{"compound": "C₁₄H₁₅N₅O₆", "space_group": "Pc", "method": "r2SCAN+rVV10", "theoretical least direct gap [eV]": 1.91}